| Crystal | Symmetry | Case | Method | Result |
|---|---|---|---|---|
| Sr-Zn-Al compound SrZn3Al4 | P4/mmm | - | DFT (PBEsol) | frequency of the lowest Γ-point optical mode (negative values denote imaginary frequencies) 89.85 1/cm; phonon-limited in-plane resistivity ρab at room temperature 7.424 μΩ cm; phonon resistivity ρph parallel to c at room temperature 24.08 μΩ cm; e-ph coupling constant 0.284; electron mean free path at room temperature 15.96 nm |
| Ti3VIn2 | P4/mmm | at 10 GPa | r2SCAN meta-GGA | frequency of the lowest Γ-point optical mode (negative values denote imaginary frequencies) 100.4 1/cm |
| beryllium zinc sulfide (BeZn2S3) | R3m | - | DFT (PBEsol) | frequency of the lowest Γ-point optical mode (negative values denote imaginary frequencies) 69.22 1/cm; direction-averaged optical dielectric constant 5.813; Tr(κL)/3 at room temperature 22.11 W/m-K; κL (⊥ c, 300 K) 23.23 W/m-K; c-axis component of the lattice thermal conductivity tensor at room temperature 19.88 W/m-K; lattice thermal conductivity (κxx + κyy + κzz)/3 at room temperature with one isotope per element 23.39 W/m-K |
| HgCuAgGeS4 | I-4 | - | DFT (PBEsol) | frequency of the lowest Γ-point optical mode (negative values denote imaginary frequencies) 32.72 1/cm; κL (⊥ c, 300 K) 1.315 W/m-K |
| TaNiGa | F-43m | +2% biaxial strain in the (001) plane, other dimensions held | HSE06 hybrid DFT | frequency of the lowest Γ-point optical mode (negative values denote imaginary frequencies) 186.2 1/cm |
| BClBrI | P21/m | at 2 GPa | r²SCAN+D3(BJ) | frequency of the lowest Γ-point optical mode (negative values denote imaginary frequencies) 35.63 1/cm |
| Ga3P2As | I-4m2 | ε_biax = -3% in the (001) plane | GFN1-xTB (tight binding) | frequency of the lowest Γ-point optical mode (negative values denote imaginary frequencies) 66.65 1/cm |
| silver zinc indium selenide (AgZn2InSe4) | I-42m | - | HSE06 hybrid DFT | frequency of the lowest Γ-point optical mode (negative values denote imaginary frequencies) 48.53 1/cm |